1. reaction Mn(OH)(CO)₃(g) → Mn(OH)(CO)₂(g) + CO(g): ωB97M-V//ωB97X-D3(BJ) (remark: not checked against measurements; a ground state's spin is unsure) bond dissociation energy at 0 K 0.93 eV
2. gas-phase dissociation GaMe(NCO) → GaMe + NCO: CCSD(T)//ωB97X-D3(BJ) (remark: not checked against measurements) bond dissociation energy at 0 K 2.87 eV
3. the gas-phase dissociation Co(MeCp)(CO) → Co(CO) + MeCp: ωB97M-V//ωB97X-D3(BJ) (remark: not checked against measurements; spin-contaminated) bond dissociation energy at 0 K 3.74 eV
4. gas-phase dissociation GaMe2(OSiH3) → GaMe2 + SiH3O: ωB97M-V//ωB97X-D3(BJ) (remark: not checked against measurements) bond dissociation energy at 0 K 4.88 eV
5. gas-phase dissociation AlCl(OMe) → AlCl + OCH3: CCSD(T)//ωB97X-D3(BJ) (remark: not checked against measurements) bond dissociation energy at 0 K 2.85 eV
6. gas-phase dissociation Si(iPr)F3 → Si(iPr)F2 + F: r²SCAN-D4//ωB97X-D3(BJ) (remark: not checked against measurements) bond dissociation energy at 0 K 6.86 eV
7. gas-phase dissociation InMe3(NHMe2) → InMe2(NHMe2) + CH3: r²SCAN-D4//ωB97X-D3(BJ) (remark: not checked against measurements) bond dissociation energy at 0 K 2.55 eV
8. gas-phase dissociation SeMe(SH) → Se(SH) + CH3: CCSD(T)//ωB97X-D3(BJ) (remark: not checked against measurements) bond dissociation energy at 0 K 2.38 eV
9. gas-phase dissociation Mo(CO)4(PMe3) → Mo(CO)4 + PMe3: PBE0-D3(BJ)//ωB97X-D3(BJ) (remark: not checked against measurements) bond dissociation energy at 0 K 1.95 eV
10. gas-phase dissociation SiH3(iPr-amd) → SiH2(iPr-amd) + H, iPr-amd: N,N'-diisopropylacetamidinato: B2GP-PLYP-D3(BJ)//ωB97X-D3(BJ) (remark: not checked against measurements) bond dissociation energy at 0 K 3.67 eV
11. gas-phase dissociation HMe-amd → Me-amd + H, parent molecule: N,N'-dimethylacetamidine: ωB97M-V//ωB97X-D3(BJ) (remark: not checked against measurements) bond dissociation energy at 0 K 4.03 eV
12. gas-phase dissociation SnH2(NHMe2) → SnH(NHMe2) + H: B2GP-PLYP-D3(BJ)//ωB97X-D3(BJ) (remark: not checked against measurements) bond dissociation energy at 0 K 2.68 eV
13. the gas-phase dissociation CF2BrI → CFBrI + F: CCSD(T)//ωB97X-D3(BJ) (remark: not checked against measurements) bond dissociation energy at 0 K 4.76 eV
14. reaction AsH₂(CF₃)(g) → AsH₂(g) + CF₃(g): r²SCAN-D4//ωB97X-D3(BJ) (remark: not checked against measurements) bond dissociation energy at 0 K 2.53 eV
15. the gas-phase dissociation Ag(C2H4) → Ag + C2H4: B2GP-PLYP-D3(BJ)//ωB97X-D3(BJ) (remark: not checked against measurements) bond dissociation energy at 0 K 0.12 eV
16. the gas-phase dissociation nOctSH → CH2CH2CH2CH2CH2CH2SH + C2H5, parent molecule: 1-octanethiol: ωB97M-V//ωB97X-D3(BJ) (remark: not checked against measurements) bond dissociation energy at 0 K 3.74 eV